Crystal; Space group; Theory; Remark; Result
PbAg2Br4; P4/mmm, tetragonal; DFT (r2SCAN); without LO-TO splitting; highest zone-center phonon frequency 105 cm⁻¹
NbLiNa2S4; I-4, tetragonal; r²SCAN+rVV10; -; "density 2.27 g/cm³; energy above competing phases 51 meV/atom; cohesive energy 4.15 eV/atom"
ilmenite-type TiZnO3; -; r²SCAN+rVV10; -; net magnetic moment 0.00 μB per atom
SnInRh3Sb; P-6m2, hexagonal; phonons alone in PBEsol, at 300 K; -; mean free path of electrons at 300 K 15.8 nm
InSeI; P3m1, trigonal; optB86b-vdW; -; net magnetic moment 0.00 μB per atom
InAg2S2I; Cmc21, orthorhombic; a switching path (energies and Berry phases in r²SCAN+rVV10); -; ideal switching field 27.2 MV/cm
SrCa2O6; I4/mmm, tetragonal; DFT (r2SCAN); without LO-TO splitting; highest zone-center phonon frequency 946 cm⁻¹
Ra2NiCl6; Fm-3m; time-dependent LDA; -; main peak of electron energy loss by TDDFT 23.4 eV
InLaSiS4; P21, monoclinic; DFT (r2SCAN); -; net magnetic moment 0.00 μB per atom
AlFrSi2O6; C2221, orthorhombic; DFT (r2SCAN); -; volume 16.9 Å³ per atom
BiNaCs2Cl6; Fm-3m, cubic; r²SCAN, of the electrons alone, at long wavelengths; -; "refractive index 1.722; birefringence 0.000"
AlLa3S6; Pnn2, orthorhombic; DFT (r2SCAN); -; net magnetic moment 0.00 μB per atom
LiPtH3; Pm-3m; PBEsol, harmonic; -; "lowest optical phonon at Γ (negative if imaginary) by PBEsol 134 cm⁻¹; highest phonon at Γ without the LO shift by PBEsol 1580 cm⁻¹; lowest phonon among the waves that double the cell (negative if imaginary) by PBEsol 54 cm⁻¹; most imaginary phonon (negative, or 0 if there is none) by PBEsol 0 cm⁻¹; top of the phonon spectrum by PBEsol 1859 cm⁻¹; mean phonon frequency by PBEsol 591 cm⁻¹"
Rb2GeF6; P-3m1, trigonal; DFT (r2SCAN); -; static dielectric constant 5.8
WCsAsO6; P3, trigonal; DFT (r2SCAN); -; net magnetic moment 0.00 μB per atom
Rb2SrSe2O6; R-3m, rhombohedral; DFT (r2SCAN); -; theoretical band gap 4.78 eV